Computed values

According to r2SCAN, Sc5Ru6Sn (Cmmm) has a colour parameter L* of 70, a CIE a* of -3, a CIE 1976 b* coordinate of -3 and a CIE 1976 a,b chroma of 4. At the r2SCAN level, Tm2Ni3B6 (Cmmm) shows a colour parameter L* of 78, a CIE a* of 4, a CIE 1976 b* coordinate of 5 and a CIE 1976 a,b chroma of 6.